First-principles data

dried amorphous SiO2, with strained, exposed Si and 1.4 free OH per nm², surface O atom (bonded to H and Si; 0.8 Å below the adsorbate-free surface's top heavy atom) beside reacted acetylacetone (enol) (split into C5H7O2 (on Si) and H (on O)), coverage 0.69 per nm² by r2SCAN+rVV10 (remark: one small patch, and a learned potential made the glass; the surface is metastable, as it has a lower form; other products may be lower) -> bond length O-H 0.96 Å, bond length O-Si 1.62 Å